Calculated properties

compound & case & theory & remark & Cl 2p3/2 binding energy shift relative to Cl bonded to Cl in gas-phase Cl$_2$ [eV] \\
\hline
pristine (001) facet of m-HfO$_2$ & Cl atom (bonded to Hf of the surface) of reacted Cl2 (split into Cl (on Hf) and Cl (on O)), surface concentration Γ = 0.95 nm⁻² & PBEsol ΔSCF on r2SCAN+rVV10 geometries & not checked against measurements; the surface is metastable, as it has a lower form; other products may be lower & -3.80 \\